hcp niobium (P6_3/mmc); r2SCAN; density of states within about 0.2 eV of the Fermi energy: 1.317 states/eV per atom; average band velocity magnitude at EF: 5.129 10⁵ m/s
ordered Mg0.25Cd0.5Zn0.25Te (Pm), at p = 6 GPa; AM05; theoretical Eg: 1.3 eV
HfTi2Ta3N6 (Pmm2), +0.75% axial strain in the [001] direction; AM05; density of states within about 0.4 eV of the Fermi energy: 0.418 states/eV per atom
Cu3Au-type NbIr3, in the ZrIr3 lattice; RPBE; density of states within about 0.2 eV of the Fermi energy: 0.429 states/eV per atom; average band velocity magnitude at EF: 5.571 10⁵ m/s